A neutral vanadium-site vacancy (next to 8 V) in V₃Mo [No. 225] (V-rich limit, 32-atom supercell) was studied in DFT-HSE06 (remark: doubtful: it includes the strain energy of another functional's geometry), where its defect formation enthalpy ΔHf equals 2.8 eV.